Calculated properties

amorphous InGaZnO4, O atom (bonded to 2 In and 1 Ga; 2.85 Å from the defect) at an O vacancy holding one H (charge +1; as H on metal; the missing O was bonded to 1 In and 3 Ga; nearest metals Ga at 2.0 Å, Ga at 2.3 Å, Ga at 2.4 Å, In at 2.5 Å and Ga at 3.7 Å)
functional: r²SCAN
remark: such values missed their lab check; a learned potential made the glass
oxygen-17 quadrupolar coupling C_Q: 5.53 MHz
η_Q: 0.38